Calculated properties

Within r2SCAN+D3(BJ)-ATM, CuHg$_{2}$GaTe$_{2}$S$_{2}$ [P1] is found to have a volume of 25.9 A^3/atom. Ta$_{4}$NbW [C2/m] (+0.8% biaxial strain in the (010) plane) was studied in PET-OMAD-S (machine-learned potential), where its volume equals 17.4 A^3/atom. AuGaSe2 [P-4m2] was studied in r2SCAN meta-GGA, where its volume equals 24.6 A^3/atom. Within r2SCAN+D3(BJ), Zn$_{6}$HfO$_{8}$ [Fm$\bar{3}$m] is found to have a volume of 10.6 A^3/atom.